Q: What does r²SCAN give for Cs2ZnOs(CN)6 in Fm-3m?
A: The theoretical density is 3.76 g/cc, the decomposition energy (negative if stable) is -42 meV atom⁻¹ and the energy of cohesion is 5.60 eV/atom.

Task: estimate the PBEsol result for TaLi<sub>4</sub>O<sub>5</sub> in I4/m.
Answer: theoretical density 5.38 g/cc, decomposition energy (negative if stable) 106 meV atom⁻¹ and DOS(E<sub>F</sub>) 0.50 per eV per atom

Q: What does r²SCAN give for Ta<sub>3</sub>HfMg<sub>2</sub>N<sub>6</sub> in P6<sub>3</sub>/mcm?
A: The theoretical density is 11.28 g/cc, the decomposition energy (negative if stable) is -19 meV atom⁻¹, the energy of cohesion is 6.72 eV/atom and the DOS(E<sub>F</sub>) is 0.19 per eV per atom.

Task: estimate the r²SCAN result for Mg3Zn3Ga8 in Immm.
Answer: theoretical density 5.62 g/cc, decomposition energy (negative if stable) 51 meV atom⁻¹, energy of cohesion 2.36 eV/atom and DOS(E<sub>F</sub>) 0.31 per eV per atom

Task: estimate the r²SCAN result for YNi6Ge4 in P-6m2.
Answer: theoretical density 8.21 g/cc, decomposition energy (negative if stable) 7 meV atom⁻¹, energy of cohesion 4.78 eV/atom and DOS(E<sub>F</sub>) 0.57 per eV per atom

Q: What does PBEsol give for MoCaO<sub>3</sub> in Pnma?
A: The theoretical density is 5.28 g/cc, the decomposition energy (negative if stable) is 48 meV atom⁻¹ and the DOS(E<sub>F</sub>) is 0.50 per eV per atom.
When MoCaO3 (Pnma) is measured, the density is 5.171 g/cm³ (perovskite type, X-ray cell volume).

Task: estimate the r²SCAN result for Ir<sub>2</sub>Sc<sub>2</sub>O<sub>7</sub> in Fd-3m.
Answer: theoretical density 8.14 g/cc, decomposition energy (negative if stable) 87 meV atom⁻¹, energy of cohesion 6.02 eV/atom and DOS(E<sub>F</sub>) 0.23 per eV per atom

Task: estimate the r²SCAN+U result for Fe<sub>2</sub>Ba<sub>3</sub>O<sub>6</sub> in R-3.
Answer: theoretical density 5.07 g/cc and decomposition energy (negative if stable) 41 meV atom⁻¹